DFT results

bare W(110), (cyclopentadienyl)tris(dimethylamido)zirconium adsorbed on a full inhibitor layer of butanethiol (bound by BuSH → C4H9S* + ½ H2; 6.1 per nm²), 1.48 nm² cell
functional: optB88-vdW//r2SCAN+rVV10
remark: not checked against measurements
molecular adsorption energy (negative if bound): -0.69 eV

methylated a-SiO2 (SiOCH model) with 2.8 Si-CH3 and 1.4 OH per nm², reaction O-[C3H9Si]* + AlHMe2 → O-AlHMe* + [C3H9Si]Me (AlHMe2 = hydridodimethylaluminium) at a full inhibitor layer of (dimethylamino)trimethylsilane (bound by SiMe3(NMe2) + H* → SiC3H9* + C2H7N; 0.7 per nm²), 1.45 nm² cell, gas at 10 Pa
functional: transition-state theory on rev-vdW-DF2//r2SCAN+rVV10
remark: not checked against measurements; one patch of a glass that a learned potential made; the slab may have a lower form; with estimated vibrations
log10 of the net rate per site in s⁻¹, ignoring competing reactions (150 °C): -10.5
log10 of the net rate per site in s⁻¹, ignoring competing reactions (250 °C): -9.0
log10 of the net rate per site in s⁻¹, ignoring competing reactions (350 °C): -7.9

amorphous HfO2 surface bearing 6.7 OH groups per nm², diethylzinc adsorbed on a full inhibitor layer of aniline (bound by aniline + OH* → C6H6N* + H2O; 4.2 per nm²), less one molecule per cell,, 1.19 nm² cell
functional: HSE06-D3(BJ)//r2SCAN+rVV10
remark: not checked against measurements; one patch of a glass that a learned potential made
molecular adsorption energy (negative if bound): -0.80 eV

clean TiN (100) facet, Mo(CO)6 adsorbed on a full inhibitor layer of benzaldehyde (bound by benzaldehyde → benzaldehyde*; 2.2 per nm²), 1.78 nm² cell
functional: r2SCAN+rVV10
remark: not checked against measurements; its electronic state is in doubt
molecular adsorption energy (negative if bound): -0.77 eV

Ru (0001), bare, (cyclopentadienyl)tris(dimethylamido)hafnium adsorbed on a full inhibitor layer of 1-octanethiol (bound by OctSH → C8H17S* + ½ H2; 5.7 per nm²), 1.57 nm² cell, gas at 10 Pa
functional: transition-state theory on r2SCAN+rVV10
remark: not checked against measurements; with estimated vibrations
log10 of the equilibrium fractional coverage by the intact molecule, ignoring reactions (250 °C): -11.1

bare Cu(110), reaction [C4H9S]* + MoCl5 → Cl* + [C4H9S]MoCl4 at a full inhibitor layer of butanethiol (bound by BuSH → C4H9S* + ½ H2; 5.6 per nm²), less one molecule per cell,, 1.08 nm² cell, gas at 10 Pa
functional: transition-state theory on optB88-vdW//r2SCAN+rVV10
remark: not checked against measurements; from a constrained structure, not a true saddle; the adsorbed precursor is ionized, so this holds only at about one per cell; the top may be a constrained point on the way into the layer; with estimated vibrations
log10 of the rate constant of the reaction from the adsorbed state in s⁻¹ (400 °C): 8.5